{"formula": "BaCa3Pd", "sg": "Pm-3m", "xc": "r²SCAN", "reflectance at 450 nm [%]": 53, "reflectance at 550 nm [%]": 48, "reflectance at 633 nm [%]": 56, "reflectance at 650 nm [%]": 57}